DFT results

At the r2SCAN meta-GGA level, Nb incorporated on the Hf sublattice (NbHf) in tetragonal Hf-Ti-Ni compound Hf2TiNi (space group #123) (1-in-16 replacement) shows a DOS near EF (about ±0.4 eV) of 0.980 states/eV per atom. At the TM level, tetragonal palladium telluride (Pd4Te) (space group #114) shows a DOS near EF (about ±0.4 eV) of 0.456 states/eV per atom.